Calculations on tetragonal Be7 Cu16 Pb1 Si7 Sn1 Te32 (P4̄2m) with HSEsol yield a formation energy of -0.24 eV per atom.
Calculations on tetragonal Mg1 Rb2 Se4 Sn1 (I4̄2m) with r2SCAN+rVV10 yield a formation energy of -1.18 eV per atom.